Compound, Symmetry, System, Theory, Remark, Conduction-band effective mass [m_0]
O11Sb4Ta2, P-1, -, r2SCAN, doubtful, 1.12
AgAlCdTe3, Cm, +1.6% (001) biaxial strain, LDA, -, 0.07
Ga2N7Sc3Y2, R3m, -, PBEsol, -, 0.33
AlCsSe2, C2/c, -, SCAN, -, 0.28